Calculated properties

According to rSCAN, rocksalt BaO has a theoretical bandgap of 2.36 eV. Measurements on it find a band gap of 3.8 eV. According to HSE03, BaSr$_2$Sn$_3$O$_6$ (barium strontium tin oxide) (C2) (-3.6% biaxial strain in the (001) plane, other dimensions held) has a theoretical bandgap of 0.35 eV. According to PBE+D3(BJ), VOF$_3$ (P$\bar{4}$2$_1$m) has a theoretical bandgap of 3.25 eV. According to r²SCAN+rVV10, NiPt$_3$GeSi$_3$ (Pm) (+1% uniaxial strain along [001]) has a theoretical bandgap of 0.00 eV.